Compound & Functional & Work of separation [J/m²] & Shortest distance across [Å] & Interface dipole [eV] \\
\hline
film of BeF$_{2}$(10$\bar{1}$1) on Sc$_{2}$Si$_{2}$O$_{7}$(010) & r2SCAN+rVV10 & 1.55 & 1.58 & 0.35 \\